Simulation summary

According to DFT-PBEsol, ordered Ta0.5Nb0.5S4 (space group P422, No. 89) (shear strain of +1.2% between the [100] and [001] directions) has an electronic density of states near the Fermi level (within about 0.2 eV) of 0.246 states/eV per atom, a strain energy of 0.345 meV per atom and a τ_shear of 0.505 GPa.